compound	symmetry	functional	remark	result
LaCo2In2B	No. 123	vdW-DF-cx	-	average DOS within approximately ±0.2 eV of the Fermi level 0.612 states/eV per atom; spin polarization near EF 18.89 %; highest spin magnetic moment among all atomic sites 0.687 μB
MgLaRhSi2	No. 119	r2SCAN+rVV10	-	average DOS within approximately ±0.2 eV of the Fermi level 0.384 states/eV per atom
Ba3Sr	P4/mmm	r2SCAN-L	doubtful: the average over energy may be far from the value at the Fermi level itself, and can even change the other way	average DOS within approximately ±0.2 eV of the Fermi level 1.435 states/eV per atom
V2CGe MAX phase	-	revTPSS	-	average DOS within approximately ±0.2 eV of the Fermi level 0.635 states/eV per atom
TiRu3	No. 194	HSE06 hybrid DFT	-	average DOS within approximately ±0.2 eV of the Fermi level 0.939 states/eV per atom
ZrHf2Se4Te2	P3m1	r2SCAN+D3(BJ)	-	average DOS within approximately ±0.2 eV of the Fermi level 0.139 states/eV per atom
Pt8AgAu	P2/m	BEEF-vdW	-	average DOS within approximately ±0.2 eV of the Fermi level 1.516 states/eV per atom
CoAu3	No. 123	AM05	not the ground state	average DOS within approximately ±0.2 eV of the Fermi level 1.097 states/eV per atom; ⟨vF⟩ 2.966 10⁵ m/s; spin polarization near EF -72.51 %; highest spin magnetic moment among all atomic sites 1.778 μB